With HSE06 on r2SCAN geometries, we obtain for an In atom (with a share of the trapped electrons; neighbours O at 2.08, 2.09, 2.13 and 2.33 Å; nearest metal In at 2.89 Å; 1.95 Å from the defect) at an O vacancy with one H 3.3 Å away (charge -1; as H on metal; the missing O was bonded to 3 In and 1 Zn; the metals nearest to the vacant site are In at 1.8 Å, In at 1.9 Å, In at 2.0 Å, In at 3.4 Å and In at 3.5 Å) in amorphous In-Zn-O with In:Zn = 2:1 (remark: such values missed their lab check, which had only other elements; a learned potential made the glass; metals trap two of the electrons, and in HSE06 such forms are almost never as stable as charge +1) a ¹¹⁵In quadrupolar coupling constant C_Q of 121 MHz and an electric field gradient asymmetry parameter of 0.72.
Calculations on an In atom (bonded to 5 O and 1 H; to 6 O without the defect; 2.03 Å from the defect) at an O vacancy holding one H (charge -1; as H on metal; the missing O was bonded to 2 In and 2 Ga; nearest metals In at 1.9 Å, Ga at 2.1 Å, In at 2.2 Å, Ga at 2.3 Å and Ga at 3.4 Å) in amorphous In-Ga-O with In:Ga = 2:1 with HSE06 on r2SCAN geometries (remark: such values missed their lab check, which had only other elements; a learned potential made the glass; it may ionize in a larger cell; metals trap two of the electrons, and in HSE06 such forms are almost never as stable as charge +1; includes a lasting rearrangement of the glass) yield a ¹¹⁵In quadrupolar coupling constant C_Q of -304 MHz.
With HSE06 on r2SCAN geometries, we obtain for an In atom (bonded to 5 O at 2.07 to 2.24 Å) in amorphous In-Zn oxide (In:Zn = 5:1) (defect-free, quenched sample 6) (remark: such values missed their lab check, which had only other elements; a learned potential made the glass) a ¹¹⁵In quadrupolar coupling constant C_Q of 339 MHz.
With r2SCAN, we obtain for an In atom (bonded to 5 O; 3.86 Å from the defect) at an O vacancy (charge 0; the missing O was bonded to 2 In and 2 Ga; nearest metals Ga at 1.5 Å, Ga at 1.7 Å, In at 2.5 Å, In at 2.7 Å and In at 3.6 Å) in amorphous In-Ga-O with In:Ga = 3:1 (remark: such values missed their lab check, which had only other elements; a learned potential made the glass) a ¹¹⁵In quadrupolar coupling constant C_Q of 234 MHz and an electric field gradient asymmetry parameter of 0.51.